Computed values

[r2SCAN+rVV10] amorphous SiO2 with 4.1 OH groups/nm², surface O atom (bonded to Si, and to Al of the adsorbate; 0.7 Å below the adsorbate-free surface's top heavy atom; one of 2 alike) beside the adsorbed product of the step O-H* + (O)2AlMe* → (O)3Al* + CH4 (earlier: AlMe3 monomer binds at O-H and loses Me as CH4, then the grafted group loses Me as CH4 to another O-H), adsorbed at an areal density of 0.69/nm² (remark: one small patch, and a learned potential made the glass; the surface is metastable, as it has a lower form; the product may have lower forms): bonded O–Si distance = 1.64 Å, O–Al bond length to the adsorbate = 1.73 Å